Relaxed structures from a DFT study of Mg on Nb's site at the 1/2⟨111⟩ screw dislocation in Nb (Im-3m)

They can include metastable forms and reference structures, such as a clean host or a free molecule. Learned potentials proposed many of the starting structures, and made any amorphous part.

The defect in the dipole's cell (MgNb404), relaxed in PBEsol with the first 222 atoms held:
405
Lattice="20.0833 -20.8592 1.4861 20.0833 20.8592 -1.4861 0 0 8.5031" pbc="T T T"
Nb 20.99 17.399 -1.175
Nb 27.617 10.427 -0.593
Nb 15.645 8.146 -0.403
Nb 23.69 12.772 -0.394
Nb 19.699 5.807 -0.261
Nb 19.711 10.424 -0.332
Nb 19.703 15.042 -0.294
Nb 15.62 3.591 -0.241
Nb 6.013 5.881 -0.106
Nb 15.473 -1.025 0.122
Nb 10.142 3.651 0.221
Nb 10.147 8.156 0.206
Nb 4.822 -1.022 0.353
Nb 26.31 12.783 0.428
Nb 14.277 5.873 0.534
Nb 11.457 -8.085 0.644
Nb 11.462 -3.385 0.558
Nb 18.362 8.129 0.621
Nb 22.372 10.425 0.586
Nb 18.365 12.718 0.604
Nb 22.359 15.099 0.624
Nb 8.775 1.329 0.714
Nb 4.669 3.598 0.686
Nb 18.316 3.533 0.764
Nb 7.535 -5.726 0.917
Nb 14.212 1.311 0.86
Nb 8.76 5.883 1.038
Nb 18.024 -5.757 1.225
Nb 3.562 -3.392 1.203
Nb 7.447 -1.036 1.178
Nb 18.022 -15.104 1.255
Nb 22.016 -12.722 1.275
Nb 18.009 -10.43 1.293
Nb 14.088 -3.372 1.294
Nb 12.903 8.155 1.34
Nb 14.072 -8.076 1.438
Nb 25.001 10.426 1.438
Nb 3.401 1.272 1.47
Nb 12.898 3.611 1.486
Nb 17.011 10.423 1.508
Nb 24.991 15.132 1.475
Nb 17.003 5.857 1.586
Nb 21.045 8.102 1.573
Nb 21.047 12.747 1.558
Nb 10.149 -10.432 1.682
Nb 10.148 -5.739 1.67
Nb 10.145 -1.034 1.655
Nb 20.99 17.399 1.659
Nb 16.892 1.268 1.823
Nb 7.389 3.617 1.793
Nb 20.809 -19.681 2.008
Nb 6.207 -3.37 2.03
Nb 16.736 -3.391 2.119
Nb 12.847 -1.041 2.131
Nb 20.678 -15.047 2.173
Nb 20.67 -10.429 2.211
Nb 11.53 5.879 2.225
Nb 27.617 10.427 2.242
Nb 16.691 -12.777 2.273
Nb 24.733 -12.705 2.3
Nb 16.692 -8.084 2.259
Nb 2.158 -1.094 2.29
Nb 12.761 -5.727 2.421
Nb 6.077 1.315 2.434
Nb 15.645 8.146 2.431
Nb 23.69 12.772 2.44
Nb 12.764 -10.432 2.472
Nb 19.711 10.424 2.502
Nb 19.703 15.042 2.541
Nb 11.511 1.324 2.578
Nb 15.62 3.591 2.593
Nb 19.699 5.807 2.573
Nb 8.84 -8.084 2.707
Nb 6.013 5.881 2.729
Nb 8.831 -3.384 2.768
Nb 15.473 -1.025 2.956
Nb 10.147 8.156 3.04
Nb 19.392 -17.403 3.054
Nb 19.336 -8.107 3.14
Nb 10.142 3.651 3.055
Nb 23.371 -14.994 3.162
Nb 19.334 -12.752 3.156
Nb 15.388 -5.726 3.211
Nb 4.822 -1.022 3.187
Nb 15.38 -10.431 3.275
Nb 26.31 12.783 3.262
Nb 27.473 -12.699 3.39
Nb 11.462 -3.385 3.392
Nb 14.277 5.873 3.369
Nb 22.372 10.425 3.42
Nb 18.365 12.718 3.439
Nb 11.457 -8.085 3.478
Nb 8.775 1.329 3.548
Nb 4.669 3.598 3.52
Nb 18.362 8.129 3.456
Nb 22.359 15.099 3.459
Nb 18.316 3.533 3.599
Nb 14.212 1.311 3.694
Nb 7.535 -5.726 3.752
Nb 8.76 5.883 3.872
Nb 22.059 -17.322 4
Nb 3.562 -3.392 4.038
Nb 7.447 -1.036 4.012
Nb 18.022 -15.104 4.089
Nb 22.016 -12.722 4.109
Nb 18.009 -10.43 4.128
Nb 18.024 -5.757 4.059
Nb 14.088 -3.372 4.128
Nb 12.903 8.155 4.175
Nb 14.072 -8.076 4.272
Nb 3.401 1.272 4.305
Nb 12.898 3.611 4.321
Nb 17.011 10.423 4.342
Nb 25.001 10.426 4.272
Nb 24.991 15.132 4.309
Nb 17.003 5.857 4.421
Nb 21.044 8.102 4.407
Nb 21.047 12.747 4.392
Nb 10.149 -10.432 4.517
Nb 10.148 -5.739 4.504
Nb 10.145 -1.034 4.489
Nb 20.99 17.399 4.494
Nb 7.389 3.617 4.627
Nb 16.892 1.268 4.657
Nb 20.809 -19.681 4.843
Nb 6.207 -3.37 4.864
Nb 20.678 -15.047 5.007
Nb 20.67 -10.429 5.046
Nb 16.736 -3.391 4.953
Nb 12.847 -1.041 4.966
Nb 16.691 -12.777 5.107
Nb 24.733 -12.705 5.135
Nb 16.692 -8.084 5.093
Nb 2.158 -1.094 5.124
Nb 11.53 5.879 5.059
Nb 27.617 10.427 5.076
Nb 12.764 -10.432 5.306
Nb 12.761 -5.727 5.255
Nb 6.077 1.315 5.268
Nb 15.645 8.146 5.265
Nb 19.711 10.424 5.336
Nb 23.69 12.772 5.275
Nb 11.511 1.324 5.412
Nb 15.62 3.591 5.428
Nb 19.699 5.807 5.407
Nb 19.703 15.042 5.375
Nb 8.84 -8.084 5.541
Nb 8.831 -3.384 5.602
Nb 6.013 5.881 5.563
Nb 15.473 -1.025 5.79
Nb 19.392 -17.404 5.888
Nb 10.142 3.651 5.89
Nb 10.147 8.156 5.874
Nb 23.371 -14.994 5.996
Nb 19.334 -12.752 5.99
Nb 19.336 -8.107 5.975
Nb 15.388 -5.726 6.045
Nb 4.822 -1.022 6.022
Nb 15.38 -10.431 6.11
Nb 26.31 12.783 6.096
Nb 27.473 -12.699 6.225
Nb 11.462 -3.385 6.226
Nb 14.277 5.873 6.203
Nb 11.457 -8.085 6.313
Nb 18.362 8.129 6.29
Nb 22.372 10.425 6.254
Nb 18.365 12.718 6.273
Nb 22.359 15.099 6.293
Nb 8.775 1.329 6.382
Nb 18.316 3.533 6.433
Nb 4.669 3.598 6.355
Nb 14.212 1.311 6.529
Nb 7.535 -5.726 6.586
Nb 8.76 5.883 6.706
Nb 22.059 -17.322 6.834
Nb 7.447 -1.036 6.847
Nb 18.022 -15.104 6.923
Nb 22.016 -12.722 6.943
Nb 18.024 -5.757 6.894
Nb 3.562 -3.392 6.872
Nb 18.009 -10.43 6.962
Nb 14.088 -3.372 6.962
Nb 12.903 8.155 7.009
Nb 14.072 -8.075 7.106
Nb 3.401 1.272 7.139
Nb 25.001 10.426 7.107
Nb 24.991 15.132 7.143
Nb 12.898 3.611 7.155
Nb 21.045 8.102 7.242
Nb 17.011 10.423 7.177
Nb 21.047 12.747 7.226
Nb 10.148 -5.739 7.339
Nb 10.145 -1.034 7.324
Nb 17.003 5.857 7.255
Nb 10.149 -10.432 7.351
Nb 16.892 1.268 7.491
Nb 7.389 3.617 7.461
Nb 20.809 -19.681 7.677
Nb 6.207 -3.37 7.699
Nb 20.678 -15.047 7.841
Nb 16.736 -3.391 7.787
Nb 12.847 -1.041 7.8
Nb 16.691 -12.777 7.942
Nb 20.67 -10.429 7.88
Nb 16.692 -8.084 7.927
Nb 11.53 5.879 7.894
Nb 24.733 -12.705 7.969
Nb 2.158 -1.094 7.958
Nb 12.764 -10.432 8.14
Nb 12.761 -5.727 8.089
Nb 6.077 1.315 8.103
Nb 11.511 1.324 8.247
Nb 8.84 -8.084 8.375
Nb 8.831 -3.384 8.437
Nb 19.392 -17.403 8.723
Nb 23.371 -14.994 8.831
Nb 19.334 -12.752 8.824
Nb 19.336 -8.107 8.809
Nb 15.38 -10.431 8.944
Nb 15.388 -5.726 8.88
Nb 27.473 -12.699 9.059
Nb 22.059 -17.322 9.669
Nb 11.529 10.42 -0.65
Nb 23.688 8.083 -0.381
Nb 15.653 12.7 -0.419
Nb 34.169 3.36 -0.153
Nb 19.571 1.175 -0.069
Nb 19.57 19.677 -0.128
Nb 30.211 1.035 0.228
Nb 30.238 5.732 0.208
Nb 27.491 -3.669 0.445
Nb 36.976 -1.273 0.41
Nb 26.311 8.073 0.44
Nb 14.28 10.423 0.453
Nb 26.279 3.397 0.583
Nb 32.906 1.037 0.707
Nb 36.817 3.384 0.676
Nb 22.356 5.756 0.65
Nb 18.322 17.32 0.713
Nb 31.63 -5.9 0.849
Nb 22.247 1.085 0.854
Nb 26.204 -1.31 1.004
Nb 18.142 -1.095 1.016
Nb 32.847 5.72 0.959
Nb 22.072 -3.539 1.113
Nb 35.709 -3.598 1.194
Nb 31.595 -1.328 1.181
Nb 28.927 8.081 1.234
Nb 22.019 -8.134 1.259
Nb 28.92 3.373 1.305
Nb 12.913 12.692 1.333
Nb 14.072 -12.789 1.45
Nb 26.102 -10.43 1.43
Nb 26.099 -5.898 1.367
Nb 35.553 1.018 1.526
Nb 24.993 5.724 1.496
Nb 17.01 14.994 1.552
Nb 30.238 -8.173 1.686
Nb 30.269 -3.699 1.705
Nb 24.914 1.019 1.74
Nb 20.987 3.452 1.701
Nb 20.821 -1.186 1.94
Nb 31.553 3.386 1.948
Nb 34.372 -5.886 1.988
Nb 31.542 8.078 2.006
Nb 20.684 -5.812 2.142
Nb 24.78 -3.596 2.115
Nb 28.881 -1.358 2.166
Nb 11.53 10.421 2.184
Nb 24.737 -8.148 2.287
Nb 34.302 -1.315 2.286
Nb 27.626 5.729 2.289
Nb 38.223 1.09 2.425
Nb 15.652 12.699 2.415
Nb 28.855 -10.436 2.538
Nb 28.858 -5.9 2.511
Nb 27.54 1.03 2.54
Nb 23.688 8.083 2.452
Nb 23.638 3.391 2.587
Nb 34.172 3.362 2.682
Nb 19.573 19.676 2.706
Nb 19.571 1.175 2.764
Nb 32.992 -3.624 2.929
Nb 23.493 -1.274 2.884
Nb 19.397 -3.457 3.006
Nb 30.237 5.729 3.042
Nb 23.379 -5.854 3.134
Nb 30.225 1.024 3.057
Nb 15.389 -15.139 3.238
Nb 23.37 -10.428 3.207
Nb 36.981 -1.273 3.244
Nb 27.495 -3.621 3.256
Nb 26.31 8.075 3.274
Nb 14.282 10.419 3.287
Nb 27.481 -8.16 3.385
Nb 26.286 3.38 3.401
Nb 32.926 1.029 3.536
Nb 36.82 3.386 3.51
Nb 22.354 5.757 3.485
Nb 18.321 17.319 3.549
Nb 31.631 -5.899 3.694
Nb 22.245 1.089 3.688
Nb 26.173 -1.306 3.835
Nb 18.14 -1.094 3.849
Nb 32.849 5.721 3.796
Nb 22.072 -3.54 3.946
Nb 35.71 -3.597 4.029
Nb 31.597 -1.338 4.005
Nb 22.02 -8.132 4.095
Nb 28.916 3.382 4.145
Nb 28.927 8.078 4.067
Nb 26.104 -5.877 4.19
Nb 12.909 12.696 4.164
Nb 14.073 -12.787 4.285
Nb 26.101 -10.427 4.266
Nb 24.992 5.728 4.327
Nb 35.556 1.017 4.362
Nb 17.012 14.992 4.386
Nb 30.235 -8.168 4.516
Nb 30.237 -3.649 4.53
Nb 20.984 3.453 4.535
Nb 24.899 1.034 4.572
Nb 34.378 -5.882 4.821
Nb 20.815 -1.183 4.776
Nb 31.552 3.377 4.774
Nb 31.544 8.078 4.841
Nb 20.683 -5.809 4.974
Nb 24.773 -3.582 4.967
Nb 28.858 -1.309 4.96
Nb 11.529 10.422 5.018
Nb 24.739 -8.142 5.124
Nb 34.31 -1.318 5.111
Nb 27.62 5.726 5.123
Nb 15.651 12.701 5.249
Nb 28.853 -5.88 5.342
Nb 38.223 1.089 5.26
Nb 23.689 8.081 5.288
Nb 28.855 -10.432 5.373
Nb 27.514 1.085 5.366
Nb 23.636 3.396 5.418
Nb 34.172 3.359 5.518
Nb 19.572 19.676 5.541
Nb 19.569 1.176 5.6
Nb 23.476 -1.265 5.708
Nb 32.987 -3.616 5.771
Nb 19.395 -3.457 5.842
Nb 30.235 1.023 5.881
Nb 30.236 5.73 5.877
Nb 23.37 -10.425 6.041
Nb 23.38 -5.855 5.965
Nb 15.391 -15.139 6.072
Nb 27.508 -3.598 6.086
Nb 36.978 -1.274 6.081
Nb 26.312 8.076 6.108
Nb 14.281 10.421 6.119
Nb 27.477 -8.156 6.219
Nb 26.285 3.382 6.247
Nb 36.817 3.385 6.345
Nb 22.354 5.755 6.319
Nb 32.924 1.007 6.363
Nb 18.321 17.319 6.384
Nb 31.642 -5.915 6.512
Nb 22.242 1.09 6.527
Nb 26.145 -1.286 6.65
Nb 32.848 5.717 6.629
Nb 18.141 -1.094 6.684
Nb 22.07 -3.538 6.784
Nb 31.59 -1.355 6.835
Nb 22.019 -8.132 6.928
Nb 35.712 -3.597 6.862
Nb 28.928 8.081 6.902
Nb 26.113 -5.859 7.029
Nb 28.92 3.382 6.982
Nb 12.914 12.688 7.006
Nb 14.072 -12.79 7.119
Nb 26.101 -10.427 7.099
Nb 35.551 1.016 7.199
Nb 24.991 5.729 7.159
Nb 17.012 14.993 7.221
Nb 30.234 -8.17 7.354
Nb 30.279 -3.716 7.356
Nb 24.91 1.039 7.411
Nb 20.984 3.453 7.371
Nb 20.815 -1.186 7.616
Nb 31.545 3.365 7.611
Nb 34.379 -5.886 7.657
Nb 31.543 8.078 7.674
Nb 20.683 -5.811 7.809
Nb 24.774 -3.589 7.793
Mg 28.846 -1.348 7.813
Nb 24.735 -8.149 7.95
Nb 34.286 -1.316 7.952
Nb 27.624 5.733 7.957
Nb 38.221 1.089 8.093
Nb 28.854 -10.435 8.206
Nb 28.867 -5.893 8.175
Nb 27.511 1.092 8.211
Nb 23.638 3.39 8.253
Nb 23.513 -1.275 8.547
Nb 32.992 -3.622 8.596
Nb 19.396 -3.458 8.676
Nb 23.378 -5.858 8.798
Nb 15.389 -15.141 8.907
Nb 23.37 -10.426 8.876
Nb 27.48 -8.164 9.048

The defect in the dipole's cell (MgNb404), relaxed in PBEsol with the first 222 atoms held:
405
Lattice="20.0833 -20.8592 1.4861 20.0833 20.8592 -1.4861 0 0 8.5031" pbc="T T T"
Nb 20.99 17.399 -1.175
Nb 27.617 10.427 -0.593
Nb 15.645 8.146 -0.403
Nb 23.689 8.079 -0.38
Nb 15.648 12.7 -0.422
Nb 23.69 12.772 -0.394
Nb 19.711 10.424 -0.332
Nb 19.703 15.042 -0.294
Nb 34.175 3.365 -0.151
Nb 15.62 3.591 -0.241
Nb 6.013 5.881 -0.106
Nb 19.572 19.676 -0.13
Nb 10.142 3.651 0.221
Nb 36.981 -1.276 0.408
Nb 4.822 -1.022 0.353
Nb 26.309 8.07 0.441
Nb 26.31 12.783 0.428
Nb 14.277 5.873 0.534
Nb 14.278 10.423 0.451
Nb 11.457 -8.085 0.644
Nb 11.462 -3.385 0.558
Nb 18.362 8.129 0.621
Nb 22.372 10.425 0.586
Nb 18.365 12.718 0.604
Nb 22.359 15.099 0.624
Nb 8.775 1.329 0.714
Nb 36.821 3.387 0.676
Nb 4.669 3.598 0.686
Nb 18.322 17.317 0.713
Nb 7.535 -5.726 0.917
Nb 14.212 1.311 0.86
Nb 32.847 5.721 0.962
Nb 8.76 5.883 1.038
Nb 3.562 -3.392 1.203
Nb 7.447 -1.036 1.178
Nb 28.925 8.08 1.235
Nb 18.022 -15.104 1.255
Nb 12.903 8.155 1.34
Nb 14.072 -8.076 1.438
Nb 25.001 10.426 1.438
Nb 14.071 -12.788 1.451
Nb 35.56 1.017 1.526
Nb 3.401 1.272 1.47
Nb 12.898 3.611 1.486
Nb 17.011 10.423 1.508
Nb 24.991 15.132 1.475
Nb 17.003 5.857 1.586
Nb 21.045 8.102 1.573
Nb 21.047 12.747 1.558
Nb 17.01 14.989 1.551
Nb 10.149 -10.432 1.682
Nb 10.148 -5.739 1.67
Nb 10.145 -1.034 1.655
Nb 20.99 17.399 1.659
Nb 7.389 3.617 1.793
Nb 20.809 -19.681 2.008
Nb 6.207 -3.37 2.03
Nb 31.542 8.079 2.007
Nb 12.847 -1.041 2.131
Nb 20.678 -15.047 2.173
Nb 11.53 5.879 2.225
Nb 27.617 10.427 2.242
Nb 16.691 -12.777 2.273
Nb 2.158 -1.094 2.29
Nb 12.761 -5.727 2.421
Nb 38.224 1.089 2.424
Nb 6.077 1.315 2.434
Nb 15.645 8.146 2.431
Nb 15.648 12.7 2.413
Nb 23.69 12.772 2.44
Nb 12.764 -10.432 2.472
Nb 23.689 8.079 2.455
Nb 19.711 10.424 2.502
Nb 19.703 15.042 2.541
Nb 11.511 1.324 2.578
Nb 15.62 3.591 2.593
Nb 8.84 -8.084 2.707
Nb 34.175 3.365 2.683
Nb 6.013 5.881 2.729
Nb 19.572 19.676 2.705
Nb 8.831 -3.384 2.768
Nb 19.392 -17.403 3.054
Nb 10.142 3.651 3.055
Nb 15.39 -15.137 3.239
Nb 23.371 -14.994 3.162
Nb 36.981 -1.276 3.243
Nb 4.822 -1.022 3.187
Nb 15.38 -10.431 3.275
Nb 26.309 8.07 3.276
Nb 14.278 10.423 3.285
Nb 26.31 12.783 3.262
Nb 11.462 -3.385 3.392
Nb 14.277 5.873 3.369
Nb 22.372 10.425 3.42
Nb 18.365 12.718 3.439
Nb 11.457 -8.085 3.478
Nb 8.775 1.329 3.548
Nb 36.821 3.387 3.51
Nb 4.669 3.598 3.52
Nb 18.362 8.129 3.456
Nb 22.359 15.099 3.459
Nb 18.322 17.317 3.547
Nb 14.212 1.311 3.694
Nb 7.535 -5.726 3.752
Nb 32.847 5.721 3.796
Nb 8.76 5.883 3.872
Nb 22.059 -17.322 4
Nb 3.562 -3.392 4.038
Nb 7.447 -1.036 4.012
Nb 18.022 -15.104 4.089
Nb 28.925 8.08 4.069
Nb 12.903 8.155 4.175
Nb 14.071 -12.788 4.286
Nb 14.072 -8.076 4.272
Nb 3.401 1.272 4.305
Nb 12.898 3.611 4.321
Nb 17.011 10.423 4.342
Nb 25.001 10.426 4.272
Nb 24.991 15.132 4.309
Nb 35.56 1.017 4.36
Nb 17.003 5.857 4.421
Nb 21.044 8.102 4.407
Nb 21.047 12.747 4.392
Nb 17.01 14.989 4.386
Nb 10.149 -10.432 4.517
Nb 10.148 -5.739 4.504
Nb 10.145 -1.034 4.489
Nb 20.99 17.399 4.494
Nb 7.389 3.617 4.627
Nb 20.809 -19.681 4.843
Nb 31.542 8.079 4.841
Nb 6.207 -3.37 4.864
Nb 20.678 -15.047 5.007
Nb 12.847 -1.041 4.966
Nb 16.691 -12.777 5.107
Nb 2.158 -1.094 5.124
Nb 11.53 5.879 5.059
Nb 27.617 10.427 5.076
Nb 15.648 12.7 5.247
Nb 12.764 -10.432 5.306
Nb 12.761 -5.727 5.255
Nb 38.224 1.089 5.258
Nb 6.077 1.315 5.268
Nb 15.645 8.146 5.265
Nb 23.689 8.079 5.289
Nb 19.711 10.424 5.336
Nb 23.69 12.772 5.275
Nb 11.511 1.324 5.412
Nb 15.62 3.591 5.428
Nb 19.703 15.042 5.375
Nb 8.84 -8.084 5.541
Nb 34.175 3.365 5.518
Nb 19.572 19.676 5.539
Nb 8.831 -3.384 5.602
Nb 6.013 5.881 5.563
Nb 19.392 -17.404 5.888
Nb 10.142 3.651 5.89
Nb 23.371 -14.994 5.996
Nb 4.822 -1.022 6.022
Nb 15.39 -15.137 6.073
Nb 15.38 -10.431 6.11
Nb 36.981 -1.276 6.077
Nb 26.309 8.07 6.11
Nb 14.278 10.423 6.12
Nb 26.31 12.783 6.096
Nb 11.462 -3.385 6.226
Nb 14.277 5.873 6.203
Nb 11.457 -8.085 6.313
Nb 36.821 3.387 6.344
Nb 18.362 8.129 6.29
Nb 22.372 10.425 6.254
Nb 18.365 12.718 6.273
Nb 22.359 15.099 6.293
Nb 8.775 1.329 6.382
Nb 4.669 3.598 6.355
Nb 18.322 17.317 6.382
Nb 14.212 1.311 6.529
Nb 7.535 -5.726 6.586
Nb 32.847 5.721 6.63
Nb 8.76 5.883 6.706
Nb 22.059 -17.322 6.834
Nb 7.447 -1.036 6.847
Nb 18.022 -15.104 6.923
Nb 3.562 -3.392 6.872
Nb 28.925 8.08 6.903
Nb 12.903 8.155 7.009
Nb 14.071 -12.788 7.12
Nb 14.072 -8.075 7.106
Nb 3.401 1.272 7.139
Nb 25.001 10.426 7.107
Nb 24.991 15.132 7.143
Nb 35.56 1.017 7.195
Nb 12.898 3.611 7.155
Nb 21.045 8.102 7.242
Nb 17.011 10.423 7.177
Nb 21.047 12.747 7.226
Nb 17.01 14.989 7.22
Nb 10.148 -5.739 7.339
Nb 10.145 -1.034 7.324
Nb 17.003 5.857 7.255
Nb 10.149 -10.432 7.351
Nb 7.389 3.617 7.461
Nb 20.809 -19.681 7.677
Nb 6.207 -3.37 7.699
Nb 31.542 8.079 7.675
Nb 20.678 -15.047 7.841
Nb 12.847 -1.041 7.8
Nb 16.691 -12.777 7.942
Nb 11.53 5.879 7.894
Nb 2.158 -1.094 7.958
Nb 12.764 -10.432 8.14
Nb 12.761 -5.727 8.089
Nb 38.224 1.089 8.092
Nb 6.077 1.315 8.103
Nb 11.511 1.324 8.247
Nb 8.84 -8.084 8.375
Nb 8.831 -3.384 8.437
Nb 19.392 -17.403 8.723
Nb 23.371 -14.994 8.831
Nb 15.39 -15.137 8.907
Nb 15.38 -10.431 8.944
Nb 22.059 -17.322 9.669
Nb 11.531 10.424 -0.654
Nb 19.697 5.811 -0.261
Nb 23.647 3.399 -0.243
Nb 19.56 1.181 -0.067
Nb 15.474 -1.027 0.122
Nb 30.227 1.022 0.234
Nb 30.235 5.731 0.211
Nb 10.148 8.155 0.207
Nb 27.512 -3.643 0.41
Nb 26.295 3.368 0.587
Nb 32.933 1.03 0.701
Nb 22.357 5.757 0.654
Nb 31.625 -5.888 0.839
Nb 18.313 3.536 0.763
Nb 22.225 1.126 0.872
Nb 26.143 -1.337 0.999
Nb 18.138 -1.095 1.019
Nb 22.086 -3.534 1.107
Nb 18.03 -5.759 1.225
Nb 35.712 -3.6 1.191
Nb 31.598 -1.335 1.157
Nb 22.014 -12.723 1.276
Nb 18.009 -10.429 1.294
Nb 22.011 -8.153 1.271
Nb 26.112 -5.898 1.343
Nb 14.091 -3.373 1.294
Nb 28.92 3.373 1.324
Nb 12.912 12.696 1.322
Nb 26.106 -10.438 1.43
Nb 24.994 5.723 1.505
Nb 30.241 -8.165 1.674
Nb 30.248 -3.656 1.671
Nb 20.986 3.455 1.705
Nb 24.904 1.021 1.756
Nb 16.89 1.268 1.825
Nb 20.815 -1.183 1.944
Nb 31.55 3.376 1.949
Nb 34.369 -5.882 1.982
Nb 20.701 -5.809 2.133
Nb 24.76 -3.602 2.144
Nb 16.743 -3.395 2.118
Nb 28.846 -1.339 2.124
Nb 20.673 -10.425 2.212
Nb 11.529 10.424 2.18
Nb 24.731 -12.708 2.301
Nb 24.743 -8.15 2.278
Nb 16.695 -8.084 2.26
Nb 34.302 -1.319 2.277
Nb 27.623 5.719 2.294
Nb 28.857 -10.433 2.534
Nb 28.851 -5.89 2.483
Nb 27.535 1.03 2.579
Nb 23.648 3.4 2.599
Nb 19.697 5.811 2.572
Nb 19.562 1.178 2.773
Nb 32.991 -3.619 2.918
Nb 23.488 -1.273 2.889
Nb 19.394 -3.46 3.011
Nb 15.473 -1.027 2.956
Nb 30.235 5.733 3.045
Nb 10.15 8.151 3.04
Nb 19.339 -8.1 3.145
Nb 23.389 -5.859 3.142
Nb 30.226 1.022 3.069
Nb 19.333 -12.753 3.157
Nb 23.376 -10.425 3.21
Nb 15.39 -5.726 3.21
Nb 27.473 -3.626 3.238
Nb 27.475 -12.703 3.391
Nb 27.489 -8.173 3.374
Nb 26.293 3.362 3.419
Nb 32.931 1.03 3.535
Nb 22.357 5.757 3.488
Nb 18.313 3.536 3.599
Nb 31.619 -5.885 3.675
Nb 22.233 1.106 3.695
Nb 26.155 -1.317 3.836
Nb 18.145 -1.093 3.85
Nb 22.075 -3.531 3.941
Nb 35.712 -3.6 4.025
Nb 31.593 -1.338 3.988
Nb 22.014 -12.723 4.111
Nb 18.01 -10.43 4.129
Nb 22.02 -8.135 4.093
Nb 18.032 -5.76 4.057
Nb 14.088 -3.373 4.127
Nb 26.105 -5.876 4.18
Nb 28.921 3.378 4.159
Nb 12.911 12.695 4.154
Nb 26.101 -10.435 4.259
Nb 24.996 5.724 4.337
Nb 30.247 -8.161 4.502
Nb 30.235 -3.652 4.496
Nb 20.985 3.457 4.539
Nb 24.901 1.026 4.595
Nb 16.888 1.266 4.658
Nb 34.368 -5.882 4.817
Nb 20.815 -1.181 4.787
Nb 31.551 3.376 4.782
Nb 24.761 -3.588 4.929
Nb 20.672 -10.423 5.049
Nb 20.701 -5.802 4.987
Nb 16.743 -3.393 4.953
Nb 28.85 -1.341 4.975
Nb 11.53 10.423 5.014
Nb 24.733 -12.707 5.134
Nb 16.694 -8.082 5.091
Nb 24.739 -8.147 5.121
Nb 34.301 -1.319 5.11
Nb 27.624 5.721 5.128
Nb 28.85 -5.885 5.324
Nb 28.855 -10.431 5.369
Nb 27.54 1.047 5.402
Nb 23.643 3.396 5.428
Nb 19.699 5.808 5.407
Nb 19.564 1.183 5.602
Nb 23.479 -1.252 5.726
Nb 32.987 -3.618 5.752
Nb 19.38 -3.458 5.836
Nb 15.474 -1.028 5.791
Nb 30.233 1.025 5.901
Nb 30.236 5.733 5.879
Nb 10.149 8.153 5.873
Nb 19.335 -12.75 5.991
Nb 23.369 -10.43 6.041
Nb 19.339 -8.104 5.977
Nb 23.4 -5.846 5.978
Nb 15.39 -5.726 6.045
Nb 27.456 -3.622 6.075
Nb 27.475 -12.703 6.225
Nb 27.502 -8.19 6.197
Nb 26.294 3.37 6.256
Nb 22.358 5.758 6.322
Nb 32.934 1.032 6.37
Nb 18.312 3.535 6.433
Nb 31.625 -5.886 6.508
Nb 22.238 1.095 6.539
Nb 26.167 -1.269 6.663
Nb 18.141 -1.092 6.69
Nb 22.038 -3.518 6.768
Nb 31.595 -1.336 6.823
Nb 22.014 -12.723 6.945
Nb 22.028 -8.119 6.934
Nb 18.029 -5.76 6.895
Nb 35.711 -3.6 6.859
Nb 18.009 -10.429 6.963
Nb 26.14 -5.963 6.993
Nb 14.089 -3.373 6.961
Nb 28.922 3.378 6.994
Nb 12.911 12.696 6.99
Nb 26.101 -10.44 7.099
Nb 24.996 5.724 7.172
Nb 30.245 -8.164 7.343
Nb 30.223 -3.656 7.331
Nb 24.901 1.032 7.426
Nb 20.983 3.462 7.367
Nb 16.887 1.268 7.492
Nb 20.807 -1.173 7.617
Nb 31.55 3.377 7.618
Nb 34.37 -5.882 7.651
Nb 20.697 -5.809 7.812
Mg 24.786 -3.587 7.788
Nb 16.74 -3.395 7.792
Nb 28.857 -1.335 7.801
Nb 20.669 -10.428 7.876
Nb 16.693 -8.084 7.927
Nb 34.302 -1.32 7.944
Nb 24.732 -12.71 7.969
Nb 24.743 -8.159 7.953
Nb 27.624 5.721 7.963
Nb 28.86 -10.439 8.21
Nb 28.858 -5.895 8.156
Nb 27.524 1.023 8.249
Nb 32.991 -3.618 8.586
Nb 23.44 -1.201 8.577
Nb 19.413 -3.461 8.673
Nb 19.333 -12.752 8.827
Nb 19.336 -8.106 8.809
Nb 23.374 -5.908 8.822
Nb 23.373 -10.432 8.873
Nb 15.39 -5.727 8.879
Nb 27.481 -8.165 9.036
Nb 27.474 -12.704 9.06
